Computed values

compound & system & theory & remark & result \\
\hline
the reaction HCOOH* → CHOH* + O* on Mo(321) precovered with 6.3 Br per nm² & 1.11 nm² cell & r2SCAN+rVV10//rev-vdW-DF2 & the same calculation in rev-vdW-DF2 missed its lab check on clean surfaces' barriers & activation barrier from the adsorbed reactant 0.42 eV; reverse activation barrier from the separately adsorbed products 1.65 eV; energy of the transition state less that on the clean surface, both relative to the gas 0.81 eV \\
dissociation of adsorbed Si₂Cl₆ into 2 SiCl₃* on Si-terminated NbSi₂(101̄2) precovered with 6.5 CH₃ nm⁻² & surface cell area 1.53 nm² & RPBE//rev-vdW-DF2 & the surface itself rearranges; the layer rearranges into a higher form than its reference, and a lower one may exist; may include a further rebuilding of the surface; further bonds break past the saddle; the reactant is unbound in this method, so this means little & activation barrier from the adsorbed reactant 3.43 eV \\
Ir(acac)(CO)₂(ads) → Ir(CO)₂(ads) + acac(ads) on Ir(111) at a precoverage of 23.0 B nm⁻² & 1.61 nm² cell, acac: acetylacetonate & rev-vdW-DF2 & this method missed its lab check on clean surfaces' barriers; the layer has a lower arrangement that the search missed; the search may have missed a lower arrangement of the layer; DFT didn't follow the whole path & activation barrier from the adsorbed reactant 0.69 eV; energy of the transition state relative to the gas-phase reactant -1.94 eV; energy of the transition state less that on the clean surface, both relative to the gas -0.12 eV \\
the reaction RhCl(CO)2* → Rh(CO)2* + Cl* on Rh(211) precovered with 10.3 B per nm² & 1.07 nm² cell & RPBE//rev-vdW-DF2 & it may split as it lands & activation barrier from the adsorbed reactant 0.33 eV \\
SiH₂Cl₂(ads) → SiH₂Cl(ads) + Cl(ads) on Si-terminated TaSi₂(101̄2), N(CH₃)₂-precovered at 3.9 nm⁻² & surface cell area 1.53 nm² & rev-vdW-DF2 & this method missed its lab check on clean surfaces' barriers; an adsorbed state may be short-lived; it may split as it lands; the layer rearranges into a higher form than its reference, and a lower one may exist; further bonds break past the saddle & activation barrier from the adsorbed reactant 0.77 eV \\
reaction Ni(dmap)* → Ni* + dmap* on Al-terminated Ni2Al3(10-11) & dmap: 1-dimethylamino-2-propoxide & r2SCAN+rVV10//rev-vdW-DF2 & the same calculation in rev-vdW-DF2 missed its lab check; an earlier saddle may be higher & activation barrier from the adsorbed reactant 0.90 eV \\
the reaction Ru(dmbd)(CO)3* → Ru(dmbd)(CO)2* + CO* on Al-terminated RuAl(100) precovered with 4.3 C2H5 per nm² & 1.61 nm² cell, dmbd: 2,3-dimethylbutadiene & r2SCAN+rVV10//rev-vdW-DF2 & the same calculation in rev-vdW-DF2 missed its lab check on clean surfaces' barriers; the saddle has no imaginary mode on a rigid slab & activation barrier from the adsorbed reactant 1.10 eV; energy of the transition state relative to the gas-phase reactant 0.45 eV \\
reaction Al(CH3CH(CH2)CH3)3* → Al(CH3CH(CH2)CH3)2* + CH3CH(CH2)CH3* on Al-terminated θ-CuAl2(001) precovered with 2.7 (Cp) per nm² & surface cell area 1.83 nm² & RPBE//rev-vdW-DF2 & the barrier may be too high, as the path starts above the reactants' lowest state; a lower path, on which other bonds change too, may exist; the reactant is unbound in this method, so this means little & activation barrier from the adsorbed reactant 2.23 eV \\
reaction Al(CH3)* → Al* + CH3* on Al-terminated D023-ZrAl3(110) & - & rev-vdW-DF2 & this method missed its lab check & activation barrier from the adsorbed reactant 0.81 eV \\
*Si(CH₃)₂(OC(CH₃)(CHC(CH₃)(O))) → *acac + *Si(CH₃)₂ step on platinum (111) & acac: acetylacetonate & optB88-vdW//rev-vdW-DF2 & the same calculation in rev-vdW-DF2 missed its lab check & activation barrier from the adsorbed reactant 0.71 eV \\
reaction Cu(hfac)(vtms)* → Cu(hfac)* + vtms* on Al/Cu-terminated η2-CuAl(001) (axes b < c < a) & hfac: hexafluoroacetylacetonate, vtms: vinyltrimethylsilane, SiC5H12 & rev-vdW-DF2 & this method missed its lab check; it probably has a faster way to split; only an estimate, as no saddle converged & activation barrier from the adsorbed reactant 0.61 eV; energy of the transition state relative to the gas-phase reactant -3.07 eV \\
the reaction CH3NC(CH3)O* → CH3CNCH3* + O* on Cu(111) & - & r2SCAN+rVV10//rev-vdW-DF2 & the same calculation in rev-vdW-DF2 missed its lab check & activation barrier from the adsorbed reactant 1.79 eV \\
reaction iPr-dad* → CH3CH(CH3)NCHCNCH(CH3)CH3* + H* on Co/Si-terminated CoSi2(110) & iPr-dad: 1,4-diisopropyl-1,4-diazabutadiene & rev-vdW-DF2 & this method missed its lab check & activation barrier from the adsorbed reactant 0.48 eV; energy of the transition state relative to the gas-phase reactant -2.22 eV \\
the reaction Si(CH3)3(OC(CH3)(CHC(CH3)(O)))* → Si(CH3)2(OC(CH3)(CHC(CH3)(O)))* + CH3* on Ni(111) & - & RPBE//rev-vdW-DF2 & the reactant is unbound in this method, so this means little & activation barrier from the adsorbed reactant 1.51 eV \\
CH₃C(CH₃)OH(a) → CH₃C(CH₂)OH(a) + H(a) on the W(110) facet & - & rev-vdW-DF2 & this method missed its lab check & activation barrier from the adsorbed reactant 0.44 eV \\
reaction SiH3CH3* → CH3* + SiH3* on Si-terminated IrSi(011) (axes b < a < c) precovered with 4.4 PF3 per nm² & surface cell area 1.57 nm² & optB88-vdW//rev-vdW-DF2 & the same calculation in rev-vdW-DF2 missed its lab check on clean surfaces' barriers & activation barrier from the adsorbed reactant 1.95 eV; energy of the transition state relative to the gas-phase reactant 1.56 eV; energy of the transition state less that on the clean surface, both relative to the gas 0.36 eV \\
the reaction CH3CHCH2* → CH3CCH2* + H* on Hf/N-terminated HfN(100) & - & optB88-vdW//rev-vdW-DF2 & the same calculation in rev-vdW-DF2 missed its lab check & activation barrier from the adsorbed reactant 0.94 eV; energy of the transition state relative to the gas-phase reactant -0.17 eV \\
the reaction SiH2OCH(CH3)2* → SiHOCH(CH3)2* + H* on Si/Ti-terminated C54-TiSi2(131) (axes a < b < c) & - & r2SCAN+rVV10//rev-vdW-DF2 & the same calculation in rev-vdW-DF2 missed its lab check & activation barrier from the adsorbed reactant 0.78 eV \\
the reaction Ni(EtCp)* → Ni* + (EtCp)* on Ni/Si-terminated NiSi(010) (axes b < a < c) & - & RPBE//rev-vdW-DF2 & - & activation barrier from the adsorbed reactant 0.81 eV \\
reaction cyclo[CCCHCHCH]* → CHCHCCCH* on Co/Si-terminated CoSi(100) precovered with 16.2 Si per nm² & surface cell area 1.17 nm² & r2SCAN+rVV10//rev-vdW-DF2 & the same calculation in rev-vdW-DF2 missed its lab check on clean surfaces' barriers; the surface itself rearranges; the layer rearranges into a lower form than its reference; the barrier may be far too high, as the path may not begin at the reactant's lowest pose; the layer is metastable; the slab's lower magnetic state isn't used & activation barrier from the adsorbed reactant 2.57 eV \\
reaction Ni(CH2CHCH2)(Cp)* → Ni(CH2CHCH)(Cp)* + H* on Al/Ni-terminated NiAl(110) precovered with 2.1 CH3CH(CH2)CH3 per nm² & surface cell area 0.94 nm² & optB88-vdW//rev-vdW-DF2 & the same calculation in rev-vdW-DF2 missed its lab check on clean surfaces' barriers & activation barrier from the adsorbed reactant 1.11 eV; energy of the transition state relative to the gas-phase reactant 0.22 eV; energy of the transition state less that on the clean surface, both relative to the gas -0.15 eV \\
surface step SiCl₃CH₃* → CH₃* + SiCl₃* on molybdenum/silicon-terminated tetragonal MoSi₂(110) & - & optB88-vdW//rev-vdW-DF2 & the same calculation in rev-vdW-DF2 missed its lab check; DFT didn't follow the whole path & activation barrier from the adsorbed reactant 1.64 eV; energy of the transition state relative to the gas-phase reactant -0.10 eV \\
CH₃CH₂CH₂CH₂* → CH₃CH₂CH₂CH* + H* on the Sc/Si-terminated ScSi(010) surface (lattice constants c < a < b) & - & r2SCAN+rVV10//rev-vdW-DF2 & the same calculation in rev-vdW-DF2 missed its lab check & activation barrier from the adsorbed reactant 1.81 eV \\
elementary step SiH₃Cl* → SiH₂Cl* + H* on the Si termination of NiSi₂(111) at 15.6 nm⁻² Ni precoverage & surface cell area 1.15 nm² & optB88-vdW//rev-vdW-DF2 & the same calculation in rev-vdW-DF2 missed its lab check on clean surfaces' barriers & activation barrier from the adsorbed reactant 0.16 eV; reverse activation barrier from the separately adsorbed products 0.05 eV; energy of the transition state relative to the gas-phase reactant -1.44 eV \\
reaction Si2H6* → SiH3SiH2* + H* on Si-terminated PtSi(011) (axes b < a < c) precovered with 3.8 CH3 per nm² & surface cell area 1.58 nm² & optB88-vdW//rev-vdW-DF2 & the same calculation in rev-vdW-DF2 missed its lab check on clean surfaces' barriers & activation barrier from the adsorbed reactant 0.36 eV; reverse activation barrier from the separately adsorbed products 1.58 eV; energy of the transition state less that on the clean surface, both relative to the gas -0.07 eV \\
Zr(CH₃)₂* → Zr(CH₂)(CH₃)* + H* on Si-terminated ZrSi₂(021) (c < a < b) & - & RPBE//rev-vdW-DF2 & - & activation barrier from the adsorbed reactant 0.86 eV \\
reaction (CH3)2NNH2* → N(CH3)2* + NH2* on Ru(0001) precovered with 1.9 (MeCp) per nm² & surface cell area 1.59 nm² & RPBE//rev-vdW-DF2 & the reactant is unbound in this method, so this means little & activation barrier from the adsorbed reactant 0.34 eV \\
reaction CHCHC* → CHC* + CH* on Ni-terminated δ-Ni2Si(100) (axes b < a < c) precovered with 15.3 Si per nm² & surface cell area 1.05 nm² & r2SCAN+rVV10//rev-vdW-DF2 & the same calculation in rev-vdW-DF2 missed its lab check on clean surfaces' barriers; the surface itself rearranges & activation barrier from the adsorbed reactant 2.25 eV; reverse activation barrier from the separately adsorbed products 2.36 eV; energy of the transition state less that on the clean surface, both relative to the gas 0.34 eV \\